At the Stillinger-Weber (force field) level, HgZn3S2Se2 (Cm) (+1.5% uniaxial strain along [100]) shows an E(ε) − E(0) of 1.295 meV per atom and a σ (uniaxial, tension positive) of 1.245 GPa.
At the PBEsol level, Mg3Na2P2S (P4/mmm) shows a unit cell dimension a of 3.847 Å, a lattice parameter c of 10.14 Å, a theoretical density of 2.356 g cm⁻³, a mean distance to the closest neighbouring atom of 2.613 Å, a shortest Na–neighbor distance in the first coordination shell of 2.720 Å and a longest Na bond length in the first coordination shell of 3.283 Å.
At the EAM (force field) level, TiMo7 (Im-3m) shows an average volume per atom of 15.8 Å3/atom.
At the HSEsol level, an isolated sheet of ordered InSe0.5S0.5 (remark: doubtful) shows an E_vac − E_CBM of 4.33 eV.
According to r2SCAN, ordered Si0.5Ge0.5 (P-3m1) has a direction-averaged hole mass m_h (harmonic mean) of 0.193 m_0.
According to PBE, GeTiO4 (Cmmm) (at the lattice parameters of GeSiO4) has a mean distance to the closest neighbouring atom of 1.849 Å and a mean distance d_avg of the 6 nearest atoms from the Ti site of 1.885 Å.
According to PET-OMat-S (machine-learned potential), Cu2ZnGeTe4 (I-42m) (remark: without LO-TO splitting) has a highest-frequency Γ mode without LO–TO splitting of 213 cm⁻¹.
According to HSE06, CuAu-ordered Al0.5Ga0.5As (uniaxial strain ∥ [100]: -1%) has a calculated lowest direct bandgap of 2.019 eV.
According to MACE-MPA-0 (machine-learned potential), IrCu (Cmmm) (remark: without LO-TO splitting) has a highest-frequency Γ mode without LO–TO splitting of 211 cm⁻¹.
At the PBEsol level, titanium mononitride (TiN) (P6_3/mmc) (remark: doubtful) shows an avg. Fermi velocity v_F of 3.731 10⁵ m/s.
At the PBEsol level, ordered CdS0.5Se0.5 (P3m1) (under 0.5 GPa) shows an average volume per atom of 26.3 Å3/atom.
At the HSE06@PBE level, GaAl5Sb3As3 (Pm) (under uniaxial strain of +1.5% in the [001] direction, other dimensions fixed) shows a calculated energy gap of 1.13 eV.
Experiment gives SnO (P4/nmm) a smallest direct gap of 2.5 eV. According to r2SCAN+D3(BJ), alpha-stannous oxide (remark: doubtful: the gap is so narrow that the bands may be crossed or inverted) has a calculated lowest direct bandgap of 2.252 eV.
At the SevenNet-l3i5 (machine-learned potential) level, Cu2SnO4 (Fd-3m) shows an average volume per atom of 11.8 Å3/atom.
At the rev-vdW-DF2 level, In3Ga2AlN6 (Cm) (under 4 GPa) shows a calculated energy gap of 0.60 eV.
At the PET-OMat-S (machine-learned potential) level, La2BiAlO6 (I4/m) shows an average volume per atom of 13.9 Å3/atom.